Ge-substituted AlAs (F-43m, As-site dopant fraction 6.25%, dopant concentration 1.4×10²¹ cm⁻³), periodic array of neutral dopants, at the undoped r2SCAN lattice, no spin-orbit coupling by HSE06 on r2SCAN geometries (remark: not checked against measurements; the mass is rough, as the band is strongly mixed) → v_doped/v_undoped (band velocity at the Fermi surface, supercell folding corrected) 1.05
2H-WSe2:Te (P63/mmc, [Te] = 6.7×10²⁰ cm⁻³, 2.08% of Se sites), bulk layered crystal, periodic array of neutral dopants, at the undoped r2SCAN+rVV10 lattice, no spin-orbit coupling by TASK on r2SCAN+rVV10 geometries (remark: not checked against measurements) → doped-to-undoped conduction band velocity ratio at the filling level for one electron per dopant, corrected for supercell band folding 1, spectral weight retained by the unfolded CB at the energy that one electron per dopant would fill it to 98 %, Te character of the CB (at EF for 1 e⁻ per dopant) 1.2 %, projected weight of the undoped conduction band on the atom to be replaced, at the level one electron per dopant would reach 0.5 %
InAlP2 (space group P-4m2) in which Si replaces 3.12% of the In atoms (3.4×10²⁰ cm⁻³), ordered alloy, periodic array of neutral dopants, at the undoped r2SCAN lattice, no spin-orbit coupling by TASK on r2SCAN geometries (remark: not checked against measurements; the band is ill-defined at some k-points) → v_doped/v_undoped (band velocity at the Fermi surface, supercell folding corrected) 0.90, fraction of spectral weight remaining in the unfolded band at the Fermi surface (FS) 76 %, Si character of the band at the Fermi surface 8.7 %, site-projected band weight at the Fermi surface (replaced atom, before doping) 1.2 %
Cl-doped GaN (P63mc, 1.39% of N sites substituted, 6.1×10²⁰ cm⁻³), periodic array of neutral dopants, at the undoped r2SCAN lattice, no spin-orbit coupling by TASK on r2SCAN geometries (remark: not checked against measurements) → v_doped/v_undoped (band velocity at the Fermi surface, supercell folding corrected) 0.99, fraction of spectral weight remaining in the unfolded band at the Fermi surface (FS) 91 %, Cl character of the band at the Fermi surface 0.3 %, site-projected band weight at the Fermi surface (replaced atom, before doping) 0.9 %
InN (P63mc) with Ge on 6.25% of the In sites (2.0×10²¹ cm⁻³), periodic array of neutral dopants, at the undoped r2SCAN lattice, no spin-orbit coupling by TASK on r2SCAN geometries (remark: not checked against measurements) → v_doped/v_undoped (band velocity at the Fermi surface, supercell folding corrected) 0.99, fraction of spectral weight remaining in the unfolded band at the Fermi surface (FS) 91 %, Ge character of the band at the Fermi surface 4.1 %, site-projected band weight at the Fermi surface (replaced atom, before doping) 2.4 %
S-substituted InSb (F-43m, 1.56% S occupancy on the Sb site, 2.3×10²⁰ cm⁻³), periodic array of neutral dopants, at the undoped r2SCAN+rVV10 lattice, no spin-orbit coupling by r2SCAN (remark: not checked against measurements; the band is ill-defined at some k-points) → v_doped/v_undoped (band velocity at the Fermi surface, supercell folding corrected) 0.99, fraction of spectral weight remaining in the unfolded band at the Fermi surface (FS) 94 %, S character of the band at the Fermi surface 1.2 %, site-projected band weight at the Fermi surface (replaced atom, before doping) 0.7 %
2H-MoSe2 (P63/mmc) with Br on 1% of the Se sites (3.2×10²⁰ cm⁻³), bulk layered crystal, periodic array of neutral dopants, at the undoped r2SCAN+rVV10 lattice, no spin-orbit coupling by r2SCAN on r2SCAN+rVV10 geometries (remark: not checked against measurements; the mass is rough, as the band is strongly mixed) → v_doped/v_undoped (band velocity at the Fermi surface, supercell folding corrected) 1.02
Si-substituted AlAs (F-43m, Al-site dopant fraction 6.25%, dopant concentration 1.4×10²¹ cm⁻³), periodic array of neutral dopants, at the undoped r2SCAN lattice, no spin-orbit coupling by HSE06 on r2SCAN geometries (remark: not checked against measurements) → v_doped/v_undoped (band velocity at the Fermi surface, supercell folding corrected) 0.92, fraction of spectral weight remaining in the unfolded band at the Fermi surface (FS) 82 %, Si character of the band at the Fermi surface 14 %, site-projected band weight at the Fermi surface (replaced atom, before doping) 4.0 %
GaAlAs2 (space group P-4m2) in which Si replaces 3.12% of the As atoms (6.8×10²⁰ cm⁻³), ordered alloy, periodic array of neutral dopants, at the undoped r2SCAN lattice, no spin-orbit coupling by LAK on r2SCAN geometries (remark: not checked against measurements) → v_doped/v_undoped (band velocity at the Fermi surface, supercell folding corrected) 0.96, fraction of spectral weight remaining in the unfolded band at the Fermi surface (FS) 87 %, Si character of the band at the Fermi surface 6.9 %, site-projected band weight at the Fermi surface (replaced atom, before doping) 2.4 %
α-Ga2O3 in space group R-3c with Zr on 1.56% of its Ga sites, N(Zr) = 6.5×10²⁰ cm⁻³, periodic array of neutral dopants, at the undoped r2SCAN lattice, no spin-orbit coupling by LAK on r2SCAN geometries (remark: not checked against measurements) → v_doped/v_undoped (band velocity at the Fermi surface, supercell folding corrected) 0.98, fraction of spectral weight remaining in the unfolded band at the Fermi surface (FS) 98 %, Zr character of the band at the Fermi surface 0.4 %, site-projected band weight at the Fermi surface (replaced atom, before doping) 0.9 %
wurtzite CdSe (P63mc) with I on 1.39% of the Se sites (2.4×10²⁰ cm⁻³), periodic array of neutral dopants, at the undoped r2SCAN+rVV10 lattice, no spin-orbit coupling by LAK on r2SCAN geometries (remark: not checked against measurements) → v_doped/v_undoped (band velocity at the Fermi surface, supercell folding corrected) 0.99, fraction of spectral weight remaining in the unfolded band at the Fermi surface (FS) 99 %, I character of the band at the Fermi surface 0.6 %, site-projected band weight at the Fermi surface (replaced atom, before doping) 0.7 %
cubic SrTiO3 (Pm-3m) with Y on 12.5% of the Sr sites (2.1×10²¹ cm⁻³), periodic array of neutral dopants, at the undoped r2SCAN lattice, no spin-orbit coupling by r2SCAN (remark: not checked against measurements; forms that distort the whole host were lower) → v_doped/v_undoped (band velocity at the Fermi surface, supercell folding corrected) 0.96, fraction of spectral weight remaining in the unfolded band at the Fermi surface (FS) 99 %, Y character of the band at the Fermi surface 0.6 %, site-projected band weight at the Fermi surface (replaced atom, before doping) 0.1 %